When Pd3Pt9Al4 (Amm2, no. 38) is calculated with TASK, the density of states within about 0.4 eV of the Fermi level is 0.511 states/eV per atom.
We ran SevenNet-0 (machine-learned potential) on SrAg4Zn (P-6m2, no. 187) and found that its lowest optical phonon at the zone centre (negative if imaginary) is 46.20 cm⁻¹.